First-principles data

When tetragonal Sn$_2$PoTe (space group #123) is calculated with r2SCAN meta-GGA, the bulk modulus B$_0$ is 43 GPa.
We ran r2SCAN+rVV10 on tetragonal CsLiS (space group #129) and found that its crystallographic density D$_x$ is 3.75 g/cm^3, its energy relative to competing phases is -24 meV atom⁻¹ and its cohesive energy is 3.24 eV/atom.